DFT-HSE06 predicts that Mo6C2AsP (space group Amm2) has a computed bandgap of 0.0 eV.
DFT-HSE06 predicts that the (010) surface plane of YScMn2CSi2 (space group Cm) (9.2 Å film) has a computed bandgap of 0.0 eV.